First-principles data

Formula	System	Functional	Remark	Result
N on O's site near the interface of amorphous Al2O3 on amorphous InGaZnO4	0.4 Å into the amorphous Al2O3 from interface 2, at a site bonded to 2 Al + 2 In	TASK	one site in one model; a metastable level in HSE06; the glass itself may hold the carrier; includes a wider rearrangement of the stack; not converged with the cell's size; an unsure charge correction; the same calculation in HSE06 missed its lab check	transition level above valence band of amorphous InGaZnO4 (+4/+3) 0.73 eV
substitutional nitrogen (N_O) near the interface in an amorphous SiO$_2$-on-InGaZnO$_4$ stack, both layers amorphous	0.3 Å into the amorphous SiO2 from interface 1, at a site bonded to 1 In + 1 Si + 1 Zn	HSE06	one site in one model; includes a wider rearrangement of the stack; not converged with the cell's size; this method missed its lab check	transition level above valence band of amorphous InGaZnO4 (+1/-1) 2.10 eV; transition level below conduction band of amorphous InGaZnO4 (+1/-1) 0.53 eV; transition level above valence band of amorphous SiO2 (+1/-1) 2.50 eV; transition level below conduction band of amorphous SiO2 (+1/-1) 4.97 eV
substitutional carbon (C_O) near the interface in an amorphous HfO$_2$-on-InGaZnO$_4$ stack, both layers amorphous	1.0 Å into the amorphous InGaZnO4 from interface 2	TASK	one site in one model; the glass itself may hold the carrier; includes a wider rearrangement of the stack; the same calculation in HSE06 missed its lab check	transition level above valence band of amorphous InGaZnO4 (+6/+4) 1.84 eV